DFT results

GaIn2TlBr4 in P2/m by r2SCAN+rVV10 => energy separation ΔE to the next valence band 0.18 eV
ThPdRbS3 in P21/m by r2SCAN+rVV10 => mean atomic volume 27.6 Å^3/atom